{"formula": "reaction GeH2(GeH3)-GeH3 + H2O (Ge-Ge cleavage, aqueous, Ge cluster model)", "case": "extra explicit H2O: 2, medium: pure water, mechanism: direct with no adduct", "xc": "LC-ωPBE-D3(BJ)/SMD//B3LYP-D4", "remark": "this method missed its lab check", "G_rel of the reactant complex (RC) at 25 °C, with the infinitely separated reactants set to zero [kJ mol⁻¹]": 21.7, "G_TS1 − ΣG(isolated reactants) at 25 °C (forming Ge–O and breaking Ge–Ge with H transfer) [kJ mol⁻¹]": 191.8, "relative Gibbs energy ΔG of the intermediate (bond cleaved, incoming group bound to the central atom, 25 °C, separated reactants as zero) [kJ mol⁻¹]": 184.1, "Gibbs energy ΔG of the post-reactive complex relative to the reactants at infinite separation (25 °C) [kJ mol⁻¹]": 42.0}
{"formula": "aqueous HF–H3PO4 etching of the Si-O bond of Si(OH)2-O in the ring cluster Si(OH)2O(SiH2O) (model of strained SiO2)", "case": "associative reaction path, 1 M etchant as a preformed complex, 3 added explicit waters", "xc": "ωB97M-V/SMD//B3LYP-D4", "remark": "this method missed its lab check", "G_rel of the reactant complex (RC) at 25 °C, with the infinitely separated reactants set to zero [kJ mol⁻¹]": 16.1, "ΔG at 25 °C from the separated reactants to the first transition state (Si–F bond formation with hydrogen transfer) [kJ mol⁻¹]": 22.3, "G_rel of the intermediate (adduct, 25 °C, separated reactants as reference) [kJ mol⁻¹]": -17.9, "Gibbs energy ΔG of the post-reactive complex relative to the reactants at infinite separation (25 °C) [kJ mol⁻¹]": -96.3}
{"formula": "the aqueous cleavage of the Ge-Si bond of GeH(SiH3)(OH)-SiH3 (a cluster model of SiGe) by water (helped by NH3)", "case": "3 further explicit waters, etchant at 1 mol/L, associative path", "xc": "ωB97M-V/SMD//B3LYP-D4", "remark": "this method missed its lab check", "G_rel of the reactant complex (RC) at 25 °C, with the infinitely separated reactants set to zero [kJ mol⁻¹]": 20.5, "G(first intermediate, adduct) − G(separated reactants) at 25 °C [kJ mol⁻¹]": 55.8, "ΔG of TS2 vs. separated reactants (Ge–Si cleavage, 25 °C) [kJ mol⁻¹]": 122.8, "free energy of intermediate 2, with the bond cleaved and a new group on the centre, relative to the isolated reactants at 25 °C [kJ mol⁻¹]": 113.2, "TS3 free energy referenced to the free reactants (H transfer, 25 °C) [kJ mol⁻¹]": 124.5, "Gibbs energy ΔG of the post-reactive complex relative to the reactants at infinite separation (25 °C) [kJ mol⁻¹]": 1.0}
{"formula": "Si–H bond of Si(GeH3)3–H, a SiGe cluster model, cleaved by water with NH3 assisting, in water", "case": "with 3 extra explicit water molecules and 1 M etchant, via an associative route", "xc": "LC-ωPBE-D3(BJ)/SMD//B3LYP-D4", "remark": "this method missed its lab check", "G_rel of the reactant complex (RC) at 25 °C, with the infinitely separated reactants set to zero [kJ mol⁻¹]": 27.6, "ΔG at 25 °C from the separated reactants to the first transition state (Si–O bond formation with hydrogen transfer) [kJ mol⁻¹]": 85.6, "G_rel of the intermediate (adduct, 25 °C, separated reactants as reference) [kJ mol⁻¹]": 73.0, "G_rel of the second TS (Si–H bond rupture with H transfer, 25 °C, zero at the isolated reactants) [kJ mol⁻¹]": 105.9, "Gibbs energy ΔG of the post-reactive complex relative to the reactants at infinite separation (25 °C) [kJ mol⁻¹]": -25.6}
{"formula": "the aqueous oxidation of the In-P bond of In(OH)2(H2O)-PH2 (a cluster model of InP) by H2O2", "case": "2 further explicit waters, etchant at 1 mol/L, multistep oxidation", "xc": "LC-ωPBE-D3(BJ)/SMD//B3LYP-D4", "remark": "this method missed its lab check; includes the metal's uptake of water; the metal may hold too few waters", "G_rel of the reactant complex (RC) at 25 °C, with the infinitely separated reactants set to zero [kJ mol⁻¹]": -9.6, "Gibbs energy of the first transition state relative to the separated reactants (P-O forms, O-O breaks and H transfer, 25 °C) [kJ/mol]": 130.3, "ΔG(INT1) relative to the separated reactants, bond intact and no new ligand but water on the metal after oxidant cleavage, 25 °C [kJ mol⁻¹]": -328.5, "Gibbs energy of the second intermediate relative to the separated reactants (with the bond whole and a new group other than water on the metal after the oxidant has split, 25 °C) [kJ/mol]": -338.6, "G_rel of the 3rd TS (2 H transfers, T = 25 °C, separated reactants as reference) [kJ mol⁻¹]": -314.7, "Gibbs energy of the third intermediate relative to the separated reactants (with the bond whole and a new group other than water on the metal after the oxidant has split, 25 °C) [kJ/mol]": -335.9}
{"formula": "wet chemical oxidation of the Si-Si bond of SiF3-SiH2F (Si cluster model) with aqueous H2O2", "case": "stepwise oxidation mechanism, 3 additional explicit waters, etchant concentration 1 mol/L", "xc": "DLPNO-CCSD(T)/CBS//B3LYP-D4 plus ωB97M-V/SMD solvation", "remark": "this method missed its lab check", "G_rel of the reactant complex (RC) at 25 °C, with the infinitely separated reactants set to zero [kJ mol⁻¹]": 21.3, "Gibbs free energy of the first transition state (Si-O bond formation) relative to the separated reactants at 25 °C [kJ mol⁻¹]": 27.4, "Gibbs energy at 25 °C of intermediate 1 (bond not yet cleaved) with respect to the infinitely separated reactants [kJ mol⁻¹]": 18.8, "relative free energy of the second transition structure (H transfer) at 25 °C, with the sum of the isolated reactants set to zero [kJ mol⁻¹]": 29.2, "Gibbs energy of the second intermediate relative to the separated reactants, with the bond intact, 25 °C [kJ mol⁻¹]": 29.7, "Gibbs energy of the third transition state relative to the separated reactants (2 Si-O bonds form, Si-Si breaks, O-O breaks and H transfer, 25 °C) [kJ/mol]": 44.1}
{"formula": "the aqueous cleavage of the In-O bond of [In(OH)3-OSi(OH)3]⁻ (a cluster model of a silicate of In) by H2O2 (keeping its O-O bond)", "case": "3 further explicit waters, etchant at 1 mol/L, a path on which the metal first binds the new group", "xc": "PBE0-D3(BJ)/SMD//B3LYP-D4", "remark": "this method missed its lab check; includes the metal's uptake of water; the metal may hold too few waters; forms with a further bridge, which can be much lower, were left out", "G_rel of the reactant complex (RC) at 25 °C, with the infinitely separated reactants set to zero [kJ mol⁻¹]": -5.7, "Gibbs free energy of the first transition state (In-O bond formation) relative to the separated reactants at 25 °C [kJ mol⁻¹]": -0.2, "relative free energy ΔG of IM1 at 25 °C (bond still intact, new ligand other than water at the metal centre, separated reactants taken as zero) [kJ mol⁻¹]": -1.3, "free energy of the second transition state (2 hydrogen transfers) with respect to the isolated reactants at 25 °C [kJ mol⁻¹]": 14.1, "relative free energy of the bond-intact second intermediate bearing a new non-aqua ligand on the metal (25 °C, sum of isolated reactants set to zero) [kJ mol⁻¹]": 16.4}
{"formula": "reaction of Si(OH)3-OH with water, assisted by H3PO4, that cleaves its Si-O bond in aqueous solution", "case": "with 3 extra explicit water molecules and 1 M etchant, via an associative route", "xc": "PBE0-D3(BJ)/SMD//B3LYP-D4", "remark": "this method missed its lab check", "G_rel of the reactant complex (RC) at 25 °C, with the infinitely separated reactants set to zero [kJ mol⁻¹]": 6.1}
{"formula": "aqueous germanium–germanium bond oxidation in the Ge(OH)F2–GeH3 cluster model of Ge with peracetic acid as the oxidant", "case": "stepwise oxidation mechanism, 3 additional explicit waters, etchant concentration 1 mol/L", "xc": "LC-ωPBE-D3(BJ)/SMD//B3LYP-D4", "remark": "this method missed its lab check", "G_rel of the reactant complex (RC) at 25 °C, with the infinitely separated reactants set to zero [kJ mol⁻¹]": 26.8, "Gibbs energy of the first intermediate relative to the separated reactants (with the bond broken and nothing in its place, 25 °C) [kJ/mol]": 59.2, "G_rel of Int2 (bond cleaved without replacement, T = 25 °C, isolated reactants as zero) [kJ mol⁻¹]": 60.5, "Gibbs energy of the third transition state relative to the separated reactants (Ge-O forms, O-O breaks and 2 H transfers, 25 °C) [kJ/mol]": 126.6, "Gibbs energy ΔG of the post-reactive complex relative to the reactants at infinite separation (25 °C) [kJ mol⁻¹]": -340.3}
{"formula": "cleavage of the Si-N bond of Si(OH)2-NH in ring Si(OH)2NH(SiH2NH), a cluster model of silicon nitride, by HF plus H3O⁺ in water", "case": "associative reaction path, 1 M etchant as a preformed complex, 3 added explicit waters", "xc": "ωB97M-V/C-PCM//B3LYP-D4", "remark": "this method missed its lab check", "G_rel of the reactant complex (RC) at 25 °C, with the infinitely separated reactants set to zero [kJ mol⁻¹]": -19.8}
{"formula": "the aqueous cleavage of the Si-O bond of Si(OH)F2-OH by HF with H3PO4", "case": "3 further explicit waters, etchant at 1 mol/L, its parts already together, associative path", "xc": "ωB97M-V/C-PCM//B3LYP-D4", "remark": "this method missed its lab check", "G_rel of the reactant complex (RC) at 25 °C, with the infinitely separated reactants set to zero [kJ mol⁻¹]": 36.9, "Gibbs free energy of the first transition state (Si-F bond formation) relative to the separated reactants at 25 °C [kJ mol⁻¹]": 43.5, "G(first intermediate, adduct) − G(separated reactants) at 25 °C [kJ mol⁻¹]": 8.4, "relative free energy of the second transition structure (H transfer) at 25 °C, with the sum of the isolated reactants set to zero [kJ mol⁻¹]": 20.7, "G_rel of intermediate 2 (adduct, 25 °C, reference: reactants at infinite separation) [kJ mol⁻¹]": 13.4, "Gibbs energy ΔG of the post-reactive complex relative to the reactants at infinite separation (25 °C) [kJ mol⁻¹]": 12.3}
{"formula": "acid hydrolysis of the Sn–O bond in the SnO2 cluster model Sn(OH)2F-OSn(OH)3 by aqueous H3O⁺", "case": "extra explicit H2O: 3, etchant: 1 mol/L, reaction type: hydrolysis", "xc": "r2SCAN-D4/SMD//B3LYP-D4", "remark": "this method missed its lab check; includes the metal's uptake of water; the metal may hold too few waters; forms with a further bridge, which can be much lower, were left out", "G_rel of the reactant complex (RC) at 25 °C, with the infinitely separated reactants set to zero [kJ mol⁻¹]": -117.0, "free energy barrier to Sn–O bond breaking measured from the isolated reactants at 25 °C [kJ mol⁻¹]": -66.7}
{"formula": "aqueous-phase scission of the Si–Si bond in SiH3-SiH3 (a molecular model of silicon) by HF", "case": "with 6 extra explicit water molecules and 1 M etchant, via an associative route", "xc": "ωB97M-V/C-PCM//B3LYP-D4", "remark": "this method missed its lab check", "G_rel of the reactant complex (RC) at 25 °C, with the infinitely separated reactants set to zero [kJ mol⁻¹]": 36.8, "Gibbs free energy of the first transition state (Si-F bond formation) relative to the separated reactants at 25 °C [kJ mol⁻¹]": 94.1, "G_rel of the intermediate (adduct, 25 °C, separated reactants as reference) [kJ mol⁻¹]": 83.4, "Gibbs free energy of TS2 (Si–Si cleavage with 2 H transfers) relative to the separated reactants at 25 °C [kJ mol⁻¹]": 103.7, "Gibbs energy ΔG of the post-reactive complex relative to the reactants at infinite separation (25 °C) [kJ mol⁻¹]": -54.8}
{"formula": "the aqueous cleavage of the Mo-N bond of MoO2(OH)-NHMoO2OH (a cluster model of the oxidised surface of a nitride of Mo) by HCl", "case": "3 further explicit waters, etchant at 1 mol/L, its parts already together, a path on which the metal first binds the new group", "xc": "PBE0-D3(BJ)/SMD//B3LYP-D4", "remark": "this method missed its lab check; includes the metal's uptake of water; the metal may hold too few waters; forms with a further bridge, which can be much lower, were left out", "G_rel of the reactant complex (RC) at 25 °C, with the infinitely separated reactants set to zero [kJ mol⁻¹]": -9.8, "Gibbs free energy of the first transition state (Mo-Cl bond formation) relative to the separated reactants at 25 °C [kJ mol⁻¹]": 7.5, "G(intermediate) − G(separated reactants) at 25 °C (bond intact, new non-aqua ligand on the metal) [kJ mol⁻¹]": -14.8, "Gibbs free energy of TS2 (Mo–N bond cleavage with H transfer) relative to the separated reactants at 25 °C [kJ mol⁻¹]": -5.2, "Gibbs energy ΔG of the post-reactive complex relative to the reactants at infinite separation (25 °C) [kJ mol⁻¹]": -79.7}
{"formula": "aqueous WO2(OH)-OWO2OH + H3PO4 reaction (W–O cleavage, WO3 cluster model)", "case": "no further explicit solvent waters, etchant at 1 M, metal binds the new group first", "xc": "ωB97M-V/C-PCM//B3LYP-D4", "remark": "this method missed its lab check; includes the metal's uptake of water; the metal may hold too few waters; forms with a further bridge, which can be much lower, were left out", "G_rel of the reactant complex (RC) at 25 °C, with the infinitely separated reactants set to zero [kJ mol⁻¹]": -0.6, "Gibbs free energy of the first transition state (W-O bond formation) relative to the separated reactants at 25 °C [kJ mol⁻¹]": -5.9, "relative free energy ΔG of IM1 at 25 °C (bond still intact, new ligand other than water at the metal centre, separated reactants taken as zero) [kJ mol⁻¹]": -27.5, "Gibbs free energy of TS2 (W–O bond formation) relative to the separated reactants at 25 °C [kJ mol⁻¹]": -18.9, "relative free energy of the bond-intact second intermediate bearing a new non-aqua ligand on the metal (25 °C, sum of isolated reactants set to zero) [kJ mol⁻¹]": -35.7, "Gibbs energy ΔG of the post-reactive complex relative to the reactants at infinite separation (25 °C) [kJ mol⁻¹]": 27.3}
{"formula": "aqueous cleavage of the Si-C bond of Si(OH)F2-CH2SiH3 (a cluster model of SiC or SiCO) by water (helped by NH3)", "case": "with 3 extra explicit water molecules and 1 M etchant, via an associative route", "xc": "LC-ωPBE-D3(BJ)/SMD//B3LYP-D4", "remark": "this method missed its lab check", "G_rel of the reactant complex (RC) at 25 °C, with the infinitely separated reactants set to zero [kJ mol⁻¹]": -3.4, "ΔG at 25 °C from the separated reactants to the first transition state (Si–O bond formation with hydrogen transfer) [kJ mol⁻¹]": 40.7, "G_rel of the intermediate (adduct, 25 °C, separated reactants as reference) [kJ mol⁻¹]": -7.1, "Gibbs free energy of TS2 (Si–C bond cleavage with H transfer) relative to the separated reactants at 25 °C [kJ mol⁻¹]": 139.7, "Gibbs energy ΔG of the post-reactive complex relative to the reactants at infinite separation (25 °C) [kJ mol⁻¹]": -91.2}
{"formula": "the aqueous cleavage of the Ge-H bond of GeH(SiH3)2-H (a cluster model of SiGe) by OH⁻ with N(CH3)4⁺", "case": "3 further explicit waters, etchant at 1 mol/L, its parts already together, direct path with no adduct", "xc": "ωB97M-V/C-PCM//B3LYP-D4", "remark": "this method missed its lab check", "G_rel of the reactant complex (RC) at 25 °C, with the infinitely separated reactants set to zero [kJ mol⁻¹]": 38.1, "relative Gibbs energy ΔG of the intermediate (bond cleaved, incoming group bound to the central atom, 25 °C, separated reactants as zero) [kJ mol⁻¹]": 105.1, "relative free energy of the second transition structure (H transfer) at 25 °C, with the sum of the isolated reactants set to zero [kJ mol⁻¹]": 103.6, "Gibbs energy ΔG of the post-reactive complex relative to the reactants at infinite separation (25 °C) [kJ mol⁻¹]": 16.2}
{"formula": "reaction SiH(SiH3)2-SiH3 + F⁻ (Si-Si cleavage, aqueous, Si cluster model)", "case": "with 3 extra explicit water molecules and 1 M etchant, via an associative route", "xc": "r2SCAN-D4/SMD//B3LYP-D4", "remark": "this method missed its lab check", "G_rel of the reactant complex (RC) at 25 °C, with the infinitely separated reactants set to zero [kJ mol⁻¹]": 31.1, "G(first intermediate, adduct) − G(separated reactants) at 25 °C [kJ mol⁻¹]": 60.3, "free energy of intermediate 2, with the bond cleaved and a new group on the centre, relative to the isolated reactants at 25 °C [kJ mol⁻¹]": 115.2, "ΔG(TS3) vs. separated reactants (Si–O formation, H transfer, 25 °C) [kJ mol⁻¹]": 109.9, "Gibbs energy ΔG of the post-reactive complex relative to the reactants at infinite separation (25 °C) [kJ mol⁻¹]": 0.2}
{"formula": "the aqueous cleavage of the In-N bond of InCl2(H2O)-NHIn(OH)2(H2O) (a cluster model of InN) by HF", "case": "3 further explicit waters, etchant at 1 mol/L, a path on which the metal first binds the new group", "xc": "r2SCAN-D4/SMD//B3LYP-D4", "remark": "this method missed its lab check; includes the metal's uptake of water; the metal may hold too few waters; forms with a further bridge, which can be much lower, were left out", "G_rel of the reactant complex (RC) at 25 °C, with the infinitely separated reactants set to zero [kJ mol⁻¹]": -58.2, "Gibbs free energy of the first transition state (In-F bond formation) relative to the separated reactants at 25 °C [kJ mol⁻¹]": -31.7, "G(intermediate) − G(separated reactants) at 25 °C (bond intact, new non-aqua ligand on the metal) [kJ mol⁻¹]": -59.1, "Gibbs free energy of TS2 (In–N bond cleavage with H transfer) relative to the separated reactants at 25 °C [kJ mol⁻¹]": -5.4, "Gibbs energy ΔG of the post-reactive complex relative to the reactants at infinite separation (25 °C) [kJ mol⁻¹]": -82.2}
{"formula": "Si–N bond rupture upon HF attack on the silicon nitride model compound SiF3-N(SiH3)2 in aqueous media", "case": "with 4 extra explicit water molecules and 1 M etchant, via an associative route", "xc": "PBE0-D3(BJ)/SMD//B3LYP-D4", "remark": "this method missed its lab check", "G_rel of the reactant complex (RC) at 25 °C, with the infinitely separated reactants set to zero [kJ mol⁻¹]": 37.1, "G(first intermediate, adduct) − G(separated reactants) at 25 °C [kJ mol⁻¹]": -2.3, "relative free energy of the second transition structure (H transfer) at 25 °C, with the sum of the isolated reactants set to zero [kJ mol⁻¹]": 20.7, "G_rel of intermediate 2 (adduct, 25 °C, reference: reactants at infinite separation) [kJ mol⁻¹]": 14.1, "ΔG‡ for Si-O bond formation via TS3 measured from the separated reactants at 25 °C [kJ mol⁻¹]": 28.3, "Gibbs free energy of the third intermediate (adduct) relative to the separated reactants at 25 °C [kJ mol⁻¹]": -18.3}
{"formula": "hydrolytic Ta–N bond scission by H2O in aqueous solution (oxidised tantalum nitride surface modelled as a TaO(OH)2-NHTaO(OH)2 cluster)", "case": "+3 explicit H2O, pure H2O, hydrolysis", "xc": "ωB97M-V/SMD//B3LYP-D4", "remark": "this method missed its lab check; includes the metal's uptake of water; the metal may hold too few waters; forms with a further bridge, which can be much lower, were left out", "G_rel of the reactant complex (RC) at 25 °C, with the infinitely separated reactants set to zero [kJ mol⁻¹]": -122.7, "free energy barrier to Ta–N bond breaking measured from the isolated reactants at 25 °C [kJ mol⁻¹]": -78.7, "Gibbs energy ΔG of the post-reactive complex relative to the reactants at infinite separation (25 °C) [kJ mol⁻¹]": -162.7}
{"formula": "the aqueous cleavage of the Si-Si bond of Si(OH)3-SiH2F (a cluster model of silicon) by HF2⁻", "case": "3 further explicit waters, etchant at 1 mol/L, associative path", "xc": "ωB97M-V/SMD//B3LYP-D4", "remark": "this method missed its lab check", "G_rel of the reactant complex (RC) at 25 °C, with the infinitely separated reactants set to zero [kJ mol⁻¹]": 10.1, "Gibbs free energy of the first transition state (Si-F bond formation) relative to the separated reactants at 25 °C [kJ mol⁻¹]": 36.7, "G(first intermediate, adduct) − G(separated reactants) at 25 °C [kJ mol⁻¹]": 18.5, "ΔG(TS2, Si–Si cleavage) vs. separated reactants at 25 °C [kJ mol⁻¹]": 54.7, "free energy of intermediate 2, with the bond cleaved and a new group on the centre, relative to the isolated reactants at 25 °C [kJ mol⁻¹]": 23.8, "TS3 free energy referenced to the free reactants (H transfer, 25 °C) [kJ mol⁻¹]": 28.9}
{"formula": "the aqueous cleavage of the Si-O bond of Si(OSiH3)(OH)F-OSiH3 (a cluster model of SiO2) by HF2⁻ with NH4⁺", "case": "3 further explicit waters, etchant at 1 mol/L, its parts already together, associative path", "xc": "PBE0-D3(BJ)/SMD//B3LYP-D4", "remark": "this method missed its lab check", "G_rel of the reactant complex (RC) at 25 °C, with the infinitely separated reactants set to zero [kJ mol⁻¹]": 20.3, "G(first intermediate, adduct) − G(separated reactants) at 25 °C [kJ mol⁻¹]": 23.0, "G_rel of intermediate 2 (adduct, 25 °C, reference: reactants at infinite separation) [kJ mol⁻¹]": 33.4, "Gibbs energy ΔG of the Si–O bond-breaking transition state TS3 at 25 °C referenced to infinitely separated reactants [kJ mol⁻¹]": 44.8, "Gibbs energy ΔG of the post-reactive complex relative to the reactants at infinite separation (25 °C) [kJ mol⁻¹]": 8.0}
{"formula": "the aqueous cleavage of the Ge-N bond of GeF3-NHGe(OH)3 (a cluster model of the oxidised surface of a nitride of Ge) by H3PO4", "case": "3 further explicit waters, etchant at 1 mol/L, associative path", "xc": "PBE0-D3(BJ)/SMD//B3LYP-D4", "remark": "this method missed its lab check", "G_rel of the reactant complex (RC) at 25 °C, with the infinitely separated reactants set to zero [kJ mol⁻¹]": 16.8, "G(first intermediate, adduct) − G(separated reactants) at 25 °C [kJ mol⁻¹]": -33.9, "relative free energy of the second transition structure (H transfer) at 25 °C, with the sum of the isolated reactants set to zero [kJ mol⁻¹]": -14.7, "G_rel of intermediate 2 (adduct, 25 °C, reference: reactants at infinite separation) [kJ mol⁻¹]": -24.2, "Gibbs free energy of the third intermediate (adduct) relative to the separated reactants at 25 °C [kJ mol⁻¹]": -66.2, "Gibbs free energy of the fourth transition state (H transfer) relative to the separated reactants at 25 °C [kJ mol⁻¹]": -68.6}
{"formula": "aqueous WO2(OH)-OWO2OH + HF reaction (W–O cleavage, WO3 cluster model)", "case": "no further explicit solvent waters, etchant at 1 M, metal binds the new group first", "xc": "PBE0-D3(BJ)/SMD//B3LYP-D4", "remark": "this method missed its lab check; includes the metal's uptake of water; the metal may hold too few waters; forms with a further bridge, which can be much lower, were left out", "G_rel of the reactant complex (RC) at 25 °C, with the infinitely separated reactants set to zero [kJ mol⁻¹]": 4.3, "ΔG at 25 °C from the separated reactants to the first transition state (W–F bond formation with hydrogen transfer) [kJ mol⁻¹]": 21.3, "G(intermediate) − G(separated reactants) at 25 °C (bond intact, new non-aqua ligand on the metal) [kJ mol⁻¹]": -29.8, "ΔG of TS2 vs. separated reactants (W–O cleavage, 25 °C) [kJ mol⁻¹]": 13.7, "Gibbs energy ΔG of the post-reactive complex relative to the reactants at infinite separation (25 °C) [kJ mol⁻¹]": 1.4}
{"formula": "aqueous Si(OH)3-OSi(OH)2F + HF reaction (Si–O cleavage, SiO2 cluster model)", "case": "with 3 extra explicit water molecules and 1 M etchant, via an associative route", "xc": "LC-ωPBE-D3(BJ)/SMD//B3LYP-D4", "remark": "this method missed its lab check", "G_rel of the reactant complex (RC) at 25 °C, with the infinitely separated reactants set to zero [kJ mol⁻¹]": 11.7, "first transition-state Gibbs energy referenced to infinitely separated reactants (silicon–fluorine bond formation and 2 hydrogen transfers, 25 °C) [kJ mol⁻¹]": 49.5, "G(first intermediate, adduct) − G(separated reactants) at 25 °C [kJ mol⁻¹]": 32.7, "relative free energy of the second transition structure (H transfer) at 25 °C, with the sum of the isolated reactants set to zero [kJ mol⁻¹]": 36.8, "G_rel of intermediate 2 (adduct, 25 °C, reference: reactants at infinite separation) [kJ mol⁻¹]": 36.6, "Gibbs energy ΔG of the Si–O bond-breaking transition state TS3 at 25 °C referenced to infinitely separated reactants [kJ mol⁻¹]": 41.4}
{"formula": "Si-N bond breaking by aqueous NH4⁺/HF2⁻ etchant in the Si nitride model cluster Si(NHSiH3)(OH)2-NHSiH3", "case": "associative reaction path, 1 M etchant as a preformed complex, 3 added explicit waters", "xc": "LC-ωPBE-D3(BJ)/SMD//B3LYP-D4", "remark": "this method missed its lab check", "G_rel of the reactant complex (RC) at 25 °C, with the infinitely separated reactants set to zero [kJ mol⁻¹]": 20.4, "Gibbs free energy of the first transition state (Si-F bond formation) relative to the separated reactants at 25 °C [kJ mol⁻¹]": 52.3, "G(first intermediate, adduct) − G(separated reactants) at 25 °C [kJ mol⁻¹]": 37.4, "relative free energy of the second transition structure (H transfer) at 25 °C, with the sum of the isolated reactants set to zero [kJ mol⁻¹]": 45.4, "G_rel of intermediate 2 (adduct, 25 °C, reference: reactants at infinite separation) [kJ mol⁻¹]": 0.6, "Gibbs energy ΔG of the Si–N bond-breaking transition state TS3 at 25 °C referenced to infinitely separated reactants [kJ mol⁻¹]": 14.0}
{"formula": "aqueous Si-Ge scission with F⁻ as the etching species (SiH2(GeH3)-GeH3 cluster for SiGe)", "case": "no added explicit waters, c(etchant) = 1 mol dm⁻³, via an associative pathway", "xc": "LC-ωPBE-D3(BJ)/SMD//B3LYP-D4", "remark": "this method missed its lab check; with so few waters the separated reactants lie too high, so the etchant seems too reactive", "G_rel of the reactant complex (RC) at 25 °C, with the infinitely separated reactants set to zero [kJ mol⁻¹]": 17.4, "G_rel of the intermediate (adduct, 25 °C, separated reactants as reference) [kJ mol⁻¹]": -17.1, "Gibbs energy ΔG of the post-reactive complex relative to the reactants at infinite separation (25 °C) [kJ mol⁻¹]": 15.6}
{"formula": "the aqueous oxidation of the Si-Ge bond of SiH2(GeH3)-GeH3 (a cluster model of SiGe) by H2O2", "case": "4 further explicit waters, etchant at 1 mol/L, one-step oxidation", "xc": "LC-ωPBE-D3(BJ)/SMD//B3LYP-D4", "remark": "this method missed its lab check", "G_rel of the reactant complex (RC) at 25 °C, with the infinitely separated reactants set to zero [kJ mol⁻¹]": 23.7, "ΔGTS relative to separated reactants, Si-O formation, Ge-O formation, Si-Ge scission, O-O scission and transfer of 4 H, 25 °C [kJ mol⁻¹]": 147.1, "Gibbs energy ΔG of the post-reactive complex relative to the reactants at infinite separation (25 °C) [kJ mol⁻¹]": -396.4}
{"formula": "the aqueous cleavage of the Al-O bond of AlCl2(H2O)-OAl(OH)2(H2O) (a cluster model of Al2O3) by water", "case": "3 further explicit waters, in pure water, hydrolysis", "xc": "ωB97M-V/C-PCM//B3LYP-D4", "remark": "this method missed its lab check; includes the metal's uptake of water; the metal may hold too few waters; forms with a further bridge, which can be much lower, were left out", "G_rel of the reactant complex (RC) at 25 °C, with the infinitely separated reactants set to zero [kJ mol⁻¹]": -65.6, "free energy barrier to Al–O bond breaking measured from the isolated reactants at 25 °C [kJ mol⁻¹]": -10.0, "Gibbs energy ΔG of the post-reactive complex relative to the reactants at infinite separation (25 °C) [kJ mol⁻¹]": -46.1}
{"formula": "aqueous Si–H bond cleavage in SiH3-H by H2O with the assistance of NH3", "case": "with 3 extra explicit water molecules and 1 M etchant, via an associative route", "xc": "LC-ωPBE-D3(BJ)/SMD//B3LYP-D4", "remark": "this method missed its lab check", "G_rel of the reactant complex (RC) at 25 °C, with the infinitely separated reactants set to zero [kJ mol⁻¹]": 26.3, "ΔG at 25 °C from the separated reactants to the first transition state (Si–O bond formation with hydrogen transfer) [kJ mol⁻¹]": 72.4, "G(first intermediate, adduct) − G(separated reactants) at 25 °C [kJ mol⁻¹]": 67.8, "free energy of intermediate 2, with the bond cleaved and a new group on the centre, relative to the isolated reactants at 25 °C [kJ mol⁻¹]": 82.0, "Gibbs energy ΔG of the post-reactive complex relative to the reactants at infinite separation (25 °C) [kJ mol⁻¹]": -34.7}
{"formula": "Ge–Si bond oxidation by aqueous H2O2/HCl in the Ge(SiH3)2(OH)-SiH3 cluster model of SiGe", "case": "3 additional explicit water molecules, 1 M preassociated etchant, stepwise oxidation", "xc": "r2SCAN-D4/SMD//B3LYP-D4", "remark": "this method missed its lab check", "G_rel of the reactant complex (RC) at 25 °C, with the infinitely separated reactants set to zero [kJ mol⁻¹]": 8.0, "ΔG at 25 °C from the separated reactants to the first transition state (Si–O bond formation with hydrogen transfer) [kJ mol⁻¹]": 64.7, "Gibbs energy at 25 °C of intermediate 1 (bond not yet cleaved) with respect to the infinitely separated reactants [kJ mol⁻¹]": 54.5, "ΔG of TS2 vs. separated reactants (Ge–Si cleavage, 25 °C) [kJ mol⁻¹]": 68.8, "G_rel of Int2 (bond cleaved without replacement, T = 25 °C, isolated reactants as zero) [kJ mol⁻¹]": 48.8, "Gibbs energy of the third transition state relative to the separated reactants (Ge-O forms, O-O breaks and 2 H transfers, 25 °C) [kJ/mol]": 58.8}